DFT results

At the r²SCAN with semicore states level, an In atom (bonded to 5 O at 2.03 to 2.24 Å) in amorphous InGaZnO4 (defect-free, quenched sample 3) (remark: such values missed their lab check, which had only other elements; a learned potential made the glass) shows a ¹¹⁵In NQCC (C_Q) of -305 MHz.